First-principles data

formula & symmetry & functional & remark & result \\
\hline
AgGa$_5$S$_8$ & No. 111 & DFT-r2SCAN & signs depend on the cell's orientation & linear EO (Pockels) coefficient r$_{41}$ 2.39 pm/V; linear EO (Pockels) coefficient r$_{63}$ 1.90 pm/V \\
ZnIn2Te2Se2 & C2 & r2SCAN and r2SCAN+rVV10 & signs depend on the cell's orientation & linear EO (Pockels) coefficient r$_{63}$ 0.29 pm/V; linear EO (Pockels) coefficient r$_{52}$ 0.25 pm/V \\
SnSbBS$_4$ & No. 4 & r2SCAN and r2SCAN+rVV10 & signs depend on the cell's orientation & linear EO (Pockels) coefficient r$_{12}$ -10.7 pm/V; linear EO (Pockels) coefficient r$_{22}$ -2.93 pm/V; linear EO (Pockels) coefficient r$_{52}$ 2.44 pm/V; linear EO (Pockels) coefficient r$_{61}$ -1.92 pm/V; linear EO (Pockels) coefficient r$_{43}$ -0.69 pm/V; linear EO (Pockels) coefficient r$_{63}$ 0.53 pm/V \\
Mo$_2$Se$_3$S & No. 156 & r2SCAN and r2SCAN+rVV10 & signs depend on the cell's orientation & linear EO (Pockels) coefficient r$_{33}$ 2.54 pm/V; linear EO (Pockels) coefficient r$_{22}$ 0.09 pm/V; linear EO (Pockels) coefficient r$_{51}$ 0.07 pm/V; linear EO (Pockels) coefficient r$_{13}$ 0.05 pm/V \\
MgGe(SO$_4$)$_3$ & No. 161 & DFT-r2SCAN & signs depend on the cell's orientation & linear EO (Pockels) coefficient r$_{33}$ -0.54 pm/V; linear EO (Pockels) coefficient r$_{51}$ -0.52 pm/V; linear EO (Pockels) coefficient r$_{22}$ -0.21 pm/V; linear EO (Pockels) coefficient r$_{13}$ 0.07 pm/V \\
La3AgGeS7 & P63 & DFT-r2SCAN & signs depend on the cell's orientation & linear EO (Pockels) coefficient r$_{51}$ -0.51 pm/V; linear EO (Pockels) coefficient r$_{33}$ -0.36 pm/V; linear EO (Pockels) coefficient r$_{13}$ -0.19 pm/V; linear EO (Pockels) coefficient r$_{41}$ 0.13 pm/V \\
BiS2 & P21 & r2SCAN and r2SCAN+rVV10 & signs depend on the cell's orientation & linear EO (Pockels) coefficient r$_{63}$ -0.01 pm/V; linear EO (Pockels) coefficient r$_{41}$ -0.01 pm/V \\
gallium(III) sulfide & No. 109 & r2SCAN and r2SCAN+rVV10 & signs depend on the cell's orientation & linear EO (Pockels) coefficient r$_{33}$ -1.62 pm/V; linear EO (Pockels) coefficient r$_{51}$ -0.27 pm/V; linear EO (Pockels) coefficient r$_{13}$ 0.21 pm/V \\
CdBeS2 & Pmc21 & DFT-r2SCAN & signs depend on the cell's orientation & linear EO (Pockels) coefficient r$_{33}$ -1.89 pm/V; linear EO (Pockels) coefficient r$_{23}$ 1.42 pm/V; linear EO (Pockels) coefficient r$_{42}$ 1.03 pm/V; linear EO (Pockels) coefficient r$_{51}$ 0.62 pm/V; linear EO (Pockels) coefficient r$_{13}$ 0.13 pm/V \\
K$_2$Pb$_2$O$_3$ & No. 199 & DFT-r2SCAN & signs depend on the cell's orientation & linear EO (Pockels) coefficient r$_{41}$ 0.53 pm/V \\
SrSi$_7$P$_{10}$ & No. 1 & DFT-r2SCAN & signs depend on the cell's orientation & linear EO (Pockels) coefficient r$_{33}$ 1.70 pm/V; linear EO (Pockels) coefficient r$_{23}$ -1.50 pm/V; linear EO (Pockels) coefficient r$_{42}$ -1.44 pm/V; linear EO (Pockels) coefficient r$_{12}$ 1.11 pm/V; linear EO (Pockels) coefficient r$_{63}$ 0.98 pm/V; linear EO (Pockels) coefficient r$_{22}$ 0.89 pm/V \\
SiAs$_4$Se$_8$ & No. 216 & r2SCAN and r2SCAN+rVV10 & signs depend on the cell's orientation & linear EO (Pockels) coefficient r$_{41}$ 1.62 pm/V \\